ordered In0.25Ga0.75S (P3m1) was studied in HSE06@PBE, where its calculated bandgap energy equals 2.07 eV. A free-standing 2D crystal of germanium(II) sulfide (GeS) was studied in HSEsol, where its calculated bandgap energy equals 2.31 eV.